Calculated properties

When a surface W atom (bonded to 10 W, and to O of the adsorbate; 0.1 Å above the adsorbate-free surface's top heavy atom; one of 2 alike) beside intact adsorbed butanal on bare W(110) (coverage 0.88 per nm²) is calculated with r2SCAN on r2SCAN+rVV10 geometries, the Bader charge on W in the ground state is 0.20 e, the W Bader charge (core-hole state, incl. hole charge) is -0.35 e and the difference between the highest and lowest initial-state W 4f7/2 shifts of like atoms is 0.08 eV.
We ran r²SCAN on a W atom (bonded to 1 H at 1.84 Å and 10 W at 2.65 to 3.18 Å; bonded to the added H; 2.1 Å into the electrode from the electrode's outer plane) at interstitial H (3.3 Å into the electrode from the electrode's outer plane) in a stack of W(110)/m-HfO2(010)/W(110) stack with 5.6 extra O atoms per nm² (remark: one small model of the interface) and found that its Bader charge on W in the ground state is 0.14 e.
We ran r2SCAN on r2SCAN+rVV10 geometries on a W atom (bonded to 6 F, and to N of the surface) of intact adsorbed WF6 on amorphous Si3N4 surface bearing 4.3 F nm⁻² and 4.3 NH nm⁻² (coverage 0.86 per nm²) (remark: one small patch, and a learned potential made the glass; the surface is metastable, as it has a lower form; at best metastable, as a reacted form is lower) and found that its Bader charge on W in the ground state is 3.34 e.